DFT results

Au4 Ba1 Sr1 [Immm, #71]
functional: DFT-r2SCAN
electronic DOS at the Fermi energy: 0.28 per eV per atom

Au3In2Sb2 [C2/m]
functional: DFT-r2SCAN
electronic DOS at the Fermi energy: 0.37 per eV per atom

Al1 Zn4 [I4/m, #87]
functional: DFT-r2SCAN
electronic DOS at the Fermi energy: 0.28 per eV per atom

As3 Ca2 Pd4 [I4̄m2, #119]
functional: DFT-r2SCAN
electronic DOS at the Fermi energy: 0.37 per eV per atom

Pd3 Sr1 Y2 [P4/mmm, #123]
functional: DFT-r2SCAN
electronic DOS at the Fermi energy: 0.56 per eV per atom

Ca2 Cu1 Rh2 Si3 [Amm2, #38]
functional: DFT-r2SCAN
electronic DOS at the Fermi energy: 0.32 per eV per atom

Ga3 Ho1 Ru1 [Pm3̄m, #221]
functional: DFT-r2SCAN
electronic DOS at the Fermi energy: 0.32 per eV per atom

Y3SnN [Pm-3m]
functional: DFT-r2SCAN
electronic DOS at the Fermi energy: 0.54 per eV per atom

Ag1 La1 Pd1 [Pmma, #51]
functional: DFT-r2SCAN
electronic DOS at the Fermi energy: 0.60 per eV per atom

Ge1 Mn4 Se8 [R3̄m, #166]
functional: DFT-r2SCAN
electronic DOS at the Fermi energy: 0.38 per eV per atom

Ca2 Hf1 O6 Sc1 [P2₁/c, #14]
functional: DFT-r2SCAN
electronic DOS at the Fermi energy: 0.73 per eV per atom

Fe3 Mn1 Ti4 [P4/mmm, #123]
functional: DFT-r2SCAN
electronic DOS at the Fermi energy: 0.34 per eV per atom